Simulation summary

When TaGaBa$_{2}$O$_{6}$ in Fm$\bar{3}$m is calculated with HSE06@PBE, the computed direct band gap is 5.802 eV. We ran HSE06 on TiCr2AlC2 in P63/mmc (at 20 GPa) and found that its computed energy gap is 0.0 eV. When MoTiTa$_{2}$Si$_{4}$ in Pmm2 is calculated with r2SCAN, the maximum distance from Mo to its first-shell neighbors is 2.583 angstrom. We ran DSH on C10H20N6NiO8S2 in P-1 (at 0.5 GPa) and found that its computed direct band gap is 7.166 eV.